Computed values

## ScI3, sheet
DFT (LDA) results
ionization potential: 6.50 eV

## Co25Pb2 intermetallic (Immm), close pair
DFT (PBEsol) results
density of states N(E) averaged over approximately E_F ± 0.4 eV: 1.093 states/eV per atom
spin polarization near the Fermi level: -58.82 %
max. atomic spin moment m_s: 1.737 μ_B

## Sr3In4Ga2 intermetallic (C2/m)
MACE-MPA-0 (machine-learned potential) results
bulk modulus B: 32 GPa

## Cs2AgNbS4 (cesium silver niobium sulfide) (Fddd), (010) surface plane, 7.0 Å film
r2SCAN+D3(BJ)+SOC results
remark: doubtful: it includes the strain energy of another functional's geometry
surface energy per unit area: 0.26 J/m2